First-principles data

We ran RPBE//rev-vdW-DF2 on the reaction Ru(PF3)5(g) + 5 N2O(g) → Ru(s) + 5 POF3(g) + 5 N2(g) (remark: this method missed its lab check, putting depositions too far uphill) and found that its electronic energy change of the reaction, ΔE is -13.24 eV, its reaction free energy ΔG(T = 200 °C, p_i = 1 bar for each gas) is -16.27 eV, its reaction free energy ΔG(T = 300 °C, p_i = 1 bar for each gas) is -16.84 eV and its reaction free energy ΔG(T = 400 °C, p_i = 1 bar for each gas) is -17.40 eV.
When the reaction MoF6(g) + 2 NH3(g) → Mo(s) + N2(g) + 6 HF(g) is calculated with RPBE//rev-vdW-DF2 (remark: this method missed its lab check, putting depositions too far uphill), the electronic energy change of the reaction, ΔE is 2.75 eV, the reaction free energy ΔG(T = 200 °C, p_i = 1 bar for each gas) is -0.16 eV, the reaction free energy ΔG(T = 300 °C, p_i = 1 bar for each gas) is -0.71 eV and the reaction free energy ΔG(T = 400 °C, p_i = 1 bar for each gas) is -1.27 eV.
When the reaction Ir(EtCp)(CO)2(g) + 1/4 O2(g) → Ir(s) + cyclo[C(CHCH3)CHCHCHCH](g) + 2 CO(g) + 1/2 H2O(g) is calculated with r²SCAN+rVV10//rev-vdW-DF2 (remark: this method missed its lab check, putting depositions too far uphill), the electronic energy change of the reaction, ΔE is 1.38 eV, the reaction free energy ΔG(T = 200 °C, p_i = 1 bar for each gas) is -0.43 eV, the reaction free energy ΔG(T = 300 °C, p_i = 1 bar for each gas) is -0.77 eV and the reaction free energy ΔG(T = 400 °C, p_i = 1 bar for each gas) is -1.11 eV.
We ran optB88-vdW//rev-vdW-DF2 on the reaction Rh(cod)Cp(g) + 1/2 CH3CH(CH3)OH(g) → Rh(s) + cod(g) + CpH(g) + 1/2 CH3C(CH3)O(g) (cod: 1,5-cyclooctadiene) (remark: this method missed its lab check, putting depositions too far uphill) and found that its electronic energy change of the reaction, ΔE is 0.52 eV, its reaction free energy ΔG(T = 200 °C, p_i = 1 bar for each gas) is -0.51 eV, its reaction free energy ΔG(T = 300 °C, p_i = 1 bar for each gas) is -0.71 eV and its reaction free energy ΔG(T = 400 °C, p_i = 1 bar for each gas) is -0.90 eV.